Calculated properties

[Eliashberg theory (on r2SCAN's linear response, with PBEsol's spin-orbit correction)] Th3PaC4 in R-3m, rhombohedral, spin-orbit: if heavy: r2SCAN superconducting coherence length in the clean limit, including any spin-orbit correction = 129 nm, relative width of the superconducting gap distribution on the Fermi surface in r2SCAN, with any spin-orbit coupling correction = 18 %, λep⟨(ħω)²⟩ in r²SCAN, including any correction for spin–orbit coupling = 592 meV²
[Eliashberg theory (on r2SCAN's linear response, with PBEsol's spin-orbit correction)] NbPo3 in Cmcm, spin-orbit: if heavy: r2SCAN superconducting coherence length in the clean limit, including any spin-orbit correction = 396 nm, twice the first moment of the Eliashberg function α²F(ω) = 91 meV²
[Eliashberg theory (on r2SCAN's linear response, with PBEsol's spin-orbit correction)] Ti2Nb2W2Zn in I4/mmm, tetragonal, spin-orbit: if heavy: r2SCAN superconducting coherence length in the clean limit, including any spin-orbit correction = 202 nm, relative width of the superconducting gap distribution on the Fermi surface in r2SCAN, with any spin-orbit coupling correction = 58 %, λep⟨(ħω)²⟩ in r²SCAN, including any correction for spin–orbit coupling = 227 meV²
[Eliashberg theory (on r2SCAN's linear response, with PBEsol's spin-orbit correction)] Sr4Al2Ir2SbAsO6 in P4mm, tetragonal, spin-orbit: if heavy: r2SCAN superconducting coherence length in the clean limit, including any spin-orbit correction = 17 nm, relative width of the superconducting gap distribution on the Fermi surface in r2SCAN, with any spin-orbit coupling correction = 35 %, λep⟨(ħω)²⟩ in r²SCAN, including any correction for spin–orbit coupling = 272 meV²
[Eliashberg theory (on r2SCAN's linear response, with PBEsol's spin-orbit correction)] Sr2Rh3Ir2B4 in Fmmm, spin-orbit: if heavy: r2SCAN superconducting coherence length in the clean limit, including any spin-orbit correction = 23 nm, relative width of the superconducting gap distribution on the Fermi surface in r2SCAN, with any spin-orbit coupling correction = 81 %, λep⟨(ħω)²⟩ in r²SCAN, including any correction for spin–orbit coupling = 1084 meV²
[Eliashberg theory (on r2SCAN's linear response, with PBEsol's spin-orbit correction)] InWN2 in P-6m2, hexagonal, spin-orbit: if heavy: r2SCAN superconducting coherence length in the clean limit, including any spin-orbit correction = 30 nm, relative width of the superconducting gap distribution on the Fermi surface in r2SCAN, with any spin-orbit coupling correction = 45 %, λep⟨(ħω)²⟩ in r²SCAN, including any correction for spin–orbit coupling = 1479 meV²
[Eliashberg theory (on r2SCAN's linear response, with PBEsol's spin-orbit correction)] CaTaN2 in Fd-3m, cubic: r2SCAN superconducting coherence length in the clean limit, including any spin-orbit correction = 149 nm, λep⟨(ħω)²⟩ in r²SCAN, including any correction for spin–orbit coupling = 974 meV², ω_log (r2SCAN, with any SOC correction) = 28.1 meV
[Eliashberg theory (on r2SCAN's linear response, with PBEsol's spin-orbit correction)] ZrNbTe in P4/nmm, spin-orbit: if heavy: r2SCAN superconducting coherence length in the clean limit, including any spin-orbit correction = 28 nm, relative width of the superconducting gap distribution on the Fermi surface in r2SCAN, with any spin-orbit coupling correction = 107 %, λep⟨(ħω)²⟩ in r²SCAN, including any correction for spin–orbit coupling = 212 meV²
[Eliashberg theory (on r2SCAN's linear response, with PBEsol's spin-orbit correction)] Ba2Pd2Au in Cmce, orthorhombic, spin-orbit: if heavy: r2SCAN superconducting coherence length in the clean limit, including any spin-orbit correction = 238 nm, twice the first moment of the Eliashberg function α²F(ω) = 39 meV²
[Eliashberg theory (on r2SCAN's linear response, with PBEsol's spin-orbit correction)] LuSn3 in Cmcm, orthorhombic, spin-orbit: if heavy: r2SCAN superconducting coherence length in the clean limit, including any spin-orbit correction = 3775 nm, λep⟨(ħω)²⟩ in r²SCAN, including any correction for spin–orbit coupling = 63 meV²